DFT results

TlSe-type InTe, biaxially strained by -2.4% in the (100) plane by PBEsol => E_strained − E_unstrained 7.027 meV/atom, half-trace of the in-plane stress tensor (compression negative) -1.583 GPa
In2Ga3As4Sb (I-4m2), +2% uniaxial strain along [100] by PET-OMAD-S (machine-learned potential) => E_strained − E_unstrained 2.234 meV/atom, tension-positive uniaxial stress 1.356 GPa
Fe3Mn13 (Amm2, #38), biaxially strained by -1.2% in the (100) plane by SevenNet-0 (machine-learned potential) => E_strained − E_unstrained 1.341 meV/atom, half-trace of the in-plane stress tensor (compression negative) -1.712 GPa
Sn5CdTe6 (C2/m), +3% uniaxial strain along [010] by PBEsol => E_strained − E_unstrained 3.762 meV/atom, tension-positive uniaxial stress 1.389 GPa
CoFe3N4 (P-43m, #215), +1.5% biaxial (001) strain at constant perpendicular cell length by r²SCAN (remark: doubtful) => E_strained − E_unstrained 7.725 meV/atom
CuAgB2Se4 (I-4), +1.5% biaxial strain in the (001) plane by r²SCAN => E_strained − E_unstrained 2.436 meV/atom, half-trace of the in-plane stress tensor (compression negative) 1.455 GPa
As6Ga4In3Sb (R3m, #160), biaxially strained by -1% in the (0001) plane by PBEsol => E_strained − E_unstrained 2.167 meV/atom, half-trace of the in-plane stress tensor (compression negative) -1.294 GPa
Rb2Sb2Si (Ibam, #72), biaxially strained by -0.5% in the (010) plane by SOGGA => E_strained − E_unstrained 0.290 meV/atom, half-trace of the in-plane stress tensor (compression negative) -0.229 GPa
AgAuS4SiZn (I-4, #82), biaxially strained by -1% in the (001) plane by PET-OMAD-S (machine-learned potential) => E_strained − E_unstrained 0.888 meV/atom, half-trace of the in-plane stress tensor (compression negative) -0.708 GPa
BaSi2 (P4332, #212), +1.5% biaxial (001) strain at constant perpendicular cell length by r²SCAN => E_strained − E_unstrained 4.387 meV/atom, half-trace of the in-plane stress tensor (compression negative) 1.863 GPa
Cu4HgSe6Sn2Te2Zn (Cm, #8), +3% [010] uniaxial strain by PET-OMAD-S (machine-learned potential) => E_strained − E_unstrained 3.589 meV/atom, tension-positive uniaxial stress 1.589 GPa
Bi4Se7Si (P-3m1, #164), biaxially strained by -4.5% in the (0001) plane by rVV10 => E_strained − E_unstrained 32.05 meV/atom, half-trace of the in-plane stress tensor (compression negative) -4.180 GPa
LaSeTeTl (P-6m2, #187), biaxially strained by -1.6% in the (0001) plane by vdW-DF-C09 => E_strained − E_unstrained 3.233 meV/atom, half-trace of the in-plane stress tensor (compression negative) -0.987 GPa
Cs2H6Si (Fm-3m, #225), -1% [001] uniaxial strain by PET-OMAD-S (machine-learned potential) => E_strained − E_unstrained 0.106 meV/atom, tension-positive uniaxial stress -0.193 GPa
4H-Ge, +1% [0001] uniaxial strain by SOGGA => E_strained − E_unstrained 0.844 meV/atom, tension-positive uniaxial stress 1.240 GPa
LiLuNiPb (F-43m, #216), biaxially strained by +1.5% in the (001) plane by MS2 => E_strained − E_unstrained 3.314 meV/atom, half-trace of the in-plane stress tensor (compression negative) 2.344 GPa
beta-Ga2Se3 (Cc, #9), -0.5% [010] uniaxial strain by PBEsol => E_strained − E_unstrained 0.137 meV/atom, tension-positive uniaxial stress -0.235 GPa
Ca6In2O (Fm-3m, #225), biaxially strained by +2% in the (110) plane by SevenNet-0 (machine-learned potential) => E_strained − E_unstrained 4.109 meV/atom, half-trace of the in-plane stress tensor (compression negative) 1.133 GPa
FNa2S2V (C2/m, #12), +1.12% shear deformation between [010] and [100] by HISS => E_strained − E_unstrained 0.261 meV/atom, shear stress τ 0.455 GPa
Ge7PbSeTe7 (Cm, #8), -4.5% [100] uniaxial strain by PBEsol => E_strained − E_unstrained 2.635 meV/atom, tension-positive uniaxial stress -1.166 GPa
CrRhPtPd (P4mm), +3% biaxial strain in the (100) plane, other dimensions held by MACE-MPA-0 (machine-learned potential) => E_strained − E_unstrained 36.86 meV/atom, half-trace of the in-plane stress tensor (compression negative) 12.47 GPa
Sb2Sc2Se3Te3 (R3m, #160), -1.5% biaxial (0001) strain at constant perpendicular cell length by r2SCAN+D3(BJ) => E_strained − E_unstrained 4.738 meV/atom, half-trace of the in-plane stress tensor (compression negative) -1.806 GPa
Pt6SnTa (P4/mmm, #123), -4.5% biaxial (001) strain at constant perpendicular cell length by PET-OMat-S (machine-learned potential) => E_strained − E_unstrained 114.9 meV/atom, half-trace of the in-plane stress tensor (compression negative) -28.50 GPa
La3LuO9Y2 (P3m1, #156), -2.25% biaxial (10-10) strain at constant perpendicular cell length by CHGNet 0.3.0 (machine-learned potential) => E_strained − E_unstrained 12.99 meV/atom, half-trace of the in-plane stress tensor (compression negative) -6.441 GPa
As4Ga5P (Imm2, #44), biaxially strained by -1.5% in the (001) plane by GFN1-xTB (tight binding) => E_strained − E_unstrained 3.094 meV/atom, half-trace of the in-plane stress tensor (compression negative) -1.418 GPa
H6MgSr2 (P-3m1, #164), -1% [11-20] uniaxial strain by PET-MAD-S 1.6+D3(BJ) (machine-learned potential) => E_strained − E_unstrained 0.348 meV/atom, tension-positive uniaxial stress -0.946 GPa
UNi5 (F-43m), +2% biaxial strain in the (001) plane by B3LYP+SOC => E_strained − E_unstrained 6.799 meV/atom, half-trace of the in-plane stress tensor (compression negative) 4.051 GPa
Ag2Bi4Mg2Sr3 (P-3m1, #164), biaxially strained by -1.2% in the (0001) plane by PET-OMat-S (machine-learned potential) => E_strained − E_unstrained 2.576 meV/atom, half-trace of the in-plane stress tensor (compression negative) -1.083 GPa
Ir4MoNi2W5 (Cm, #8), biaxially strained by -1.2% in the (001) plane by PET-OMAD-S (machine-learned potential) => E_strained − E_unstrained 5.016 meV/atom, half-trace of the in-plane stress tensor (compression negative) -4.770 GPa
antiperovskite Ba3SnO (Pm-3m), -1.5% uniaxial strain along [001] by PBEsol => E_strained − E_unstrained 1.600 meV/atom, tension-positive uniaxial stress -1.047 GPa
In2NiPd (Pmm2, #25), biaxially strained by -1% in the (001) plane by MACE-MPA-0 (machine-learned potential) => E_strained − E_unstrained 1.829 meV/atom, half-trace of the in-plane stress tensor (compression negative) -1.789 GPa
Ag9Cu (P4/m, #83), biaxially strained by -1.5% in the (100) plane by PET-OMAD-S (machine-learned potential) => E_strained − E_unstrained 3.231 meV/atom, half-trace of the in-plane stress tensor (compression negative) -2.112 GPa